Computed values

Crystal	Symmetry	Case	Functional	Frequency ω at which the normalized cumulative κ<sub>L</sub> reaches 50% [cm⁻¹]	Frequency ω at which the normalized cumulative κ<sub>L</sub> reaches 90% [cm⁻¹]
indium niobate	Pnc2	at a temperature of 300 K	r2SCAN meta-GGA	68	174
orthorhombic calcium hafnate	Pnma	at a temperature of 600 K	r2SCAN meta-GGA	66	322